Simulation summary

| compound | space group | system | method | remark | result |
|---|---|---|---|---|---|
| the gas-phase ion-pair formation e⁻ + Co(CO)3(NO) → Co(CO)2(NO)⁻ + CO⁺ + e⁻ | - | - | B2GP-PLYP-D3(BJ)//ωB97X-D3(BJ) | not checked against measurements | reaction threshold energy from thermochemistry at 0 K 14.00 eV |
| β-Si₃N₄ | P6₃/m | substitutional arsenic on the nitrogen site (AsN), charge -3, spin 1/2, on the N site with 3 Si at a mean 1.74 Å, about C1 symmetry, nucleus: Si with 3 N at 1.86 to 1.88 Å, 2.67 Å from the atom with the most spin | PBEsol on HSE06 geometries | this charge is never the stable one | atomic spin population (Voronoi partitioning) 0.112 electrons |
| (Lu, F) co-doped anatase TiO₂ (1 Lu_Ti + 1 F_O in 8 f.u.) | - | lowest arrangement found, stress-free, space group Cmm2, the ideal anatase cell's axes a ≤ b | DFT-PBEsol | not checked against measurements | a-axis length 3.777 angstrom; b-axis lattice constant 3.819 angstrom; c-axis length 9.895 angstrom; Vf.u. 35.69 Å3 |
| NH-covered Si-terminated TaSi₂(101̄2) | - | periodic surface cell of 1.53 square nanometres | RPBE//rev-vdW-DF2 | not checked against measurements; the surface itself rearranges | E_f per adsorbate at 17.7 nm⁻² (average, referenced to NH₃(g) and H₂(g)) 0.30 eV |
| methylated silica glass (SiCOH) with three Si atoms per methyl group (simulation cell Si₃₀C₁₀O₅₅H₃₀) | - | reaction Si-CH3 + HF → Si-F + CH4 of one molecule with one Si-CH3 bond, bond with the minimum transition-state energy among those sampled | PBE0-D3(BJ) on r2SCAN+rVV10 geometries | barely checked against measurements; the glass is a bond-switching model; probably about 0.2 eV too low, to judge by coupled cluster on molecules | energy barrier relative to the most stable pre-reaction complex at the bond 1.73 eV |
| C | Fd3̄m | shear displacement of 1/2[11̄0] across the (111) slip plane, on the shuffle plane | DFT-r2SCAN | - | modulus of the Burgers vector for this slip 2.517 angstrom |
| the reaction CHOH* → COH* + H* on Si-terminated C54-TiSi2(111) | - | - | rev-vdW-DF2 | not checked against measurements | reaction energy relative to isolated adsorbed species, without coadsorbate interactions 0.14 eV |
| Hf(NEt2)4 adsorbed on bare W(110) | - | not dissociated, surface concentration 0.67E14 cm-2 | r2SCAN+rVV10 | this method missed its lab check | binding energy to the surface (negative if bound) -3.18 eV |
| rutile TiO2 | - | (100) film at +2% biaxial strain, space group Pnn2, the ideal rutile cell's axes, single domain at 0 K and fixed strain | r2SCAN+rVV10 with PBEsol's Born charges and ε∞ | this method missed its lab check; functionals disagree on how polar it is; the cell is polar, so this may be a frozen ferroelectric's response; undoped rutile TiO2 comes out much too soft | isotropic average of the static dielectric tensor 341; static relative permittivity along the film normal 229; static εr (E ∥ a) 229; total (electronic + ionic) dielectric constant along b 450; static permittivity εc 342 |
| LaPd | Cmcm | after r2SCAN structural relaxation, unit cell with a < c < b | PBEsol + Boltzmann transport with a constant relaxation time | the same calculation in r2SCAN missed its lab check on Hall coefficients for a constant mean free path | ordinary Hall coefficient R0 at 295 K in a weak field parallel to a (negative for electron-like carriers) -1.26 ×10⁻¹⁰ m³/C; ordinary RH at 295 K (H ∥ b, low-field limit, negative if electron-like) 0.709 ×10⁻¹⁰ m³/C; low-field ordinary Hall coefficient RH at 295 K for B ∥ c -0.405 ×10⁻¹⁰ m³/C; low-field ordinary Hall constant at 295 K, averaged over field directions (positive if hole-like) -0.318 ×10⁻¹⁰ m³/C |
| hydroxylated monoclinic HfO2(-111), with 2.3 terminal OH and 2.3 bridging OH per nm² | - | surface Hf atom (bonded to 6 O, and to O of the adsorbate; 1.8 Å below the adsorbate-free surface's top heavy atom) beside intact adsorbed EtCOOH, coverage 0.76 per nm² | r2SCAN ΔSCF on r2SCAN+rVV10 geometries | its lab check passed, but had no case like this; at best metastable, as a reacted form is lower; less sure for a transition metal in a compound | XPS chemical shift of Hf 4f7/2 from the substrate component 0.20 eV; Hf 4f7/2 CLS in the initial-state approximation, relative to the substrate peak 0.13 eV; final-state contribution to the Hf 4f7/2 core-level shift relative to the substrate peak 0.07 eV |
| reaction Cu(hfac)2* → Cu(hfac)* + hfac* on Al-terminated θ-CuAl2(001) precovered with 15.9 Al per nm² | - | 1.83 nm² cell, hfac: hexafluoroacetylacetonate | optB88-vdW//rev-vdW-DF2 | the same calculation in rev-vdW-DF2 missed its lab check on clean surfaces' barriers; it binds differently on the clean surface | coverage-induced shift of the transition-state energy from its clean-surface value, both relative to the gas phase 1.37 eV |